[DFT-PBEsol] Hg2PbS2Sn (space group Pm, #6): excess enthalpy over a mechanical mixture of P3m1 HgSnS and P3m1 HgPbS = -6.343 meV atom⁻¹